First-principles data

With PBEsol, we obtain for Rb2Mg8YLuSb8 [C2/m] (-1% biaxial strain in the (001) plane) a length of lattice vector a of 15.07 angstrom, a b-axis lattice constant of 9.223 angstrom, a cell length c of 11.04 angstrom, a ρ of 4.654 g cm⁻³, an average nearest-neighbor distance of 2.897 angstrom and a shortest center-to-vertex distance in the Mg coordination polyhedron of 2.780 angstrom. With PBE, we obtain for Ti6SnSb [P-6m2] (at 7.5 GPa) a mean atomic volume of 16.9 Å3/atom. Calculations on TaHfN₂ [#187] ([0001] axis strained uniaxially by +1%) with RPBE+SOC yield a density of states N(E) averaged over approximately EF ± 0.2 eV of 0.303 states/eV per atom and an average Fermi velocity of 4.972 10⁵ m/s. Calculations on a two-dimensional (2D) nanosheet of BiSbSe₂Te with HSE06@PBE yield a calculated smallest valence-to-conduction band gap at the same k-point of 1.644 eV. Calculations on PbNa₂O₂ [#15] with PBE (remark: doubtful) yield a hole eff. mass (directional harmonic avg.) of 7.741 m_0. Calculations on MgNi₄Ge [#187] (under an applied pressure of 10 GPa) with PBEsol yield a density of states N(E) averaged over approximately EF ± 0.2 eV of 0.590 states/eV per atom. Calculations on Cd₂AsCl [#156] (under an applied pressure of 3 GPa) with PBE+D3(BJ) yield a mean atomic volume of 25.3 Å3/atom. With HSE06, we obtain for 2H-WS2 [P63/mmc] a calculated E_gap of 1.50 eV. Experiment gives it a band gap of 1.35 eV (indirect, bulk).